First-principles data

DFT (r2SCAN) gives Ca$_2$Ir$_2$Zn$_3$In in Cm a real part of the dielectric function at 633 nm of -12 and an imaginary part of the dielectric function at 633 nm of 22.
DFT (r2SCAN) predicts that BaPd$_8$As$_4$ in I4/m has a real part of the dielectric function at 633 nm of -6.4 and an imaginary part of the dielectric function at 633 nm of 14.
DFT (r2SCAN) gives Ca$_4$RhIn in C2/c a real part of the dielectric function at 633 nm of -7.3 and an imaginary part of the dielectric function at 633 nm of 11.
DFT (r2SCAN) predicts that Sr2RuIrIn4 in Amm2 has a real part of the dielectric function at 633 nm of -2.9 and an imaginary part of the dielectric function at 633 nm of 15.
DFT (r2SCAN) predicts that Sc$_6$P$_2$TeSe$_3$ in C2/m has a real part of the dielectric function at 633 nm of 2.4 and an imaginary part of the dielectric function at 633 nm of 4.2.
DFT (r2SCAN) predicts that HfNbB$_4$ in P6/mmm has a real part of the dielectric function at 633 nm of -8.0 and an imaginary part of the dielectric function at 633 nm of 18.
DFT (r2SCAN) predicts that Mg$_3$Rh$_2$Cd$_3$ in P$\bar{6}$2m has a real part of the dielectric function at 633 nm of -10 and an imaginary part of the dielectric function at 633 nm of 17.
DFT (r2SCAN) predicts that MoMnRhSi in F$\bar{4}$3m has a real part of the dielectric function at 633 nm of 19 and an imaginary part of the dielectric function at 633 nm of 31.
DFT (r2SCAN) predicts that Ba$_2$Sr$_3$InAl$_5$ in P$\bar{6}$m2 has a real part of the dielectric function at 633 nm of 0.57 and an imaginary part of the dielectric function at 633 nm of 17.
DFT (r2SCAN) gives TiPd4Al3 in R-3m a real part of the dielectric function at 633 nm of -7.3 and an imaginary part of the dielectric function at 633 nm of 19.
DFT (r2SCAN) predicts that La$_3$Rh$_4$Si$_2$ in C2/m has a real part of the dielectric function at 633 nm of 1.5 and an imaginary part of the dielectric function at 633 nm of 21.
DFT (r2SCAN) predicts that Ca$_2$Ir$_3$PtSn$_4$ in P$\bar{4}$m2 has a real part of the dielectric function at 633 nm of -6.9 and an imaginary part of the dielectric function at 633 nm of 13.